First-principles data

bare Cu(111) slab, surface Cu atom (bonded to 9 Cu, and to C of the adsorbate; 0.4 Å above the adsorbate-free surface's top heavy atom) beside intact adsorbed 1,3-dimethylimidazol-2-ylidene, coverage = 1.14/nm2 by r2SCAN+rVV10 -> shortest Cu–Cu bond 2.56 Å, upper end of the Cu–Cu bond-length range 2.76 Å, surface–adsorbate Cu–C bond length 1.98 Å
gas-phase dissociative electron attachment e⁻ + RhCp(C2H4)2 → RhCp(C2H4)⁻ + C2H4 by r2SCAN-D4//ωB97X-D3(BJ) (remark: not checked against measurements) -> minimum energy thermochemically required for the reaction at 0 K 0.77 eV